Calculated properties

LDA predicts that BaCaSn in Pnma has an energy of formation of -0.82 eV per atom.
r2SCAN gives H4 Pd1 Sr2 in I4/mmm an energy of formation of -0.63 eV per atom.
optB88-vdW gives Ca1 O3 Se1 W1 in P1 an energy of formation of -2.34 eV per atom.
r2SCAN+D3(BJ) gives Hf1 S4 Se2 Sn2 in P-3m1 an energy of formation of -0.96 eV per atom.
PBEsol gives Na2 P1 S4 Tl1 in I-42m an energy of formation of -0.72 eV per atom.
PET-OMat-S (machine-learned potential) gives LiMgHgAs in F-43m an energy of formation of -0.40 eV per atom.
r2SCAN+rVV10 predicts that C7 Mo2 Si2 Ti3 in R3m (remark: doubtful: it includes the strain energy of another functional's geometry) has an energy of formation of -0.05 eV per atom.
PBEsol predicts that K1 Na2 Se4 V1 in I-42m has an energy of formation of -0.89 eV per atom.
MS2 predicts that half-Heusler LiMgAs has an energy of formation of -0.79 eV per atom.
r2SCAN+D3(BJ)-ATM gives O5 Pd2 Y2 in P4<sub>2</sub>/m an energy of formation of -2.45 eV per atom.
vdW-DF2 predicts that ordered Cs<sub>0.25</sub>K<sub>0.25</sub>Rb<sub>0.5</sub>MgBi in I4mm has an energy of formation of -0.54 eV per atom.
PBEsol gives F6 Sn1 Zr1 in Fm-3m an energy of formation of -3.18 eV per atom.
r2SCAN-L gives B2 Mo2 V1 in P4/mbm an energy of formation of -0.56 eV per atom.
HSE06 predicts that Ge5 S2 Sn1 Te4 in Cm has an energy of formation of -0.10 eV per atom.
r2SCAN gives ordered Cd<sub>0.25</sub>Zn<sub>0.75</sub>Se<sub>0.25</sub>Te<sub>0.25</sub>S<sub>0.5</sub> in Amm2 an energy of formation of -0.79 eV per atom.
WC gives C1 La1 N2 O2 Y1 in P3m1 an energy of formation of -2.19 eV per atom.
r2SCAN predicts that In1 Mg3 Ni2 Rh2 in Fmmm has an energy of formation of -0.38 eV per atom.
WC gives Ba2 O6 Rh1 V1 in Fm-3m (remark: doubtful: it includes the strain energy of another functional's geometry) an energy of formation of -2.30 eV per atom.
HSE06 predicts that ordered Rb<sub>0.5</sub>K<sub>1.5</sub>NaAs in P3m1 has an energy of formation of -0.41 eV per atom.
PET-OMat-S (machine-learned potential) predicts that Mg2ZnAl in P63/mmc has an energy of formation of 0.03 eV per atom.
r2SCAN gives Ca1 P1 Pt3 in I4mm an energy of formation of -0.95 eV per atom.
r2SCAN predicts that Ni1 Si2 Zr1 in P4mm has an energy of formation of -0.51 eV per atom.
SevenNet-l3i5 (machine-learned potential) predicts that B2CS in I-42d has an energy of formation of -0.24 eV per atom.
HSE06 gives Mg2Au4Se5S3 in P1 an energy of formation of -0.40 eV per atom.
r2SCAN gives Al2 B1 La1 Os2 in P4/mmm an energy of formation of -0.59 eV per atom.
BEEF-vdW predicts that Cu2 Ta1 in I4/mmm has an energy of formation of 0.13 eV per atom.
r2SCAN+rVV10 gives B1 C1 V2 in Amm2 an energy of formation of -0.63 eV per atom.
HSE06 predicts that Li1 Nb1 Rh1 Tl1 in F-43m has an energy of formation of -0.30 eV per atom.
HSE06 predicts that Gd<sub>2</sub>O<sub>3</sub> (gadolinia) in R-3c has an energy of formation of -3.50 eV per atom. Measurements on Gd2O3 (Ia-3) find a formation enthalpy of -1819.6 kJ/mol, or -3.7718 eV/atom (298.15 K).
PBEsol gives Au2 Ca1 Pt1 in P4/mmm an energy of formation of -0.57 eV per atom.
r2SCAN+rVV10 gives Au3 Ta1 in P4/mmm an energy of formation of -0.08 eV per atom.
LDA gives Cu<sub>3</sub>Si (tricopper silicide) in Cmmm an energy of formation of -0.03 eV per atom. In experiments on Cu3Si (phase not stated), the formation enthalpy is -0.0352 eV/atom.